Simulation summary

LiHfPtAl intermetallic [F4̄3m]
functional: r²SCAN
conduction-band effective mass: 1.66 m_e

CaPdCu4 [F-43m]
functional: HISS
cell volume per atom: 15.0 Å^3/atom

Hf₃TiIn intermetallic [Imm2]
functional: PET-OMAD-S (machine-learned potential)
largest normal-mode wavenumber at the simulation cell's Brillouin-zone center: 207.2 cm-1
excess enthalpy over a mechanical mixture of Immm Ti₄In and Immm Hf₄In: 4.755 meV atom⁻¹

As2 O2 Se1 Sr2 Te2 [C2/m]
functional: r²SCAN
theoretical density: 5.243 g/cm³
average nearest-neighbour interatomic distance: 2.296 Å
length of lattice vector a: 13.96 Å
cell parameter along the b axis: 4.065 Å
unit-cell edge length c: 9.467 Å
β (conventional cell): 125.4 °